SevenNet-l3i5 (machine-learned potential) predicts that CNTi<sub>2</sub> in P4/mmm has a bulk modulus of 260 GPa. DFT-PBEsol gives CsCl-type AlRu a bulk modulus of 222 GPa. As measured, AlRu (Pm-3m) has a bulk modulus of 208 GPa.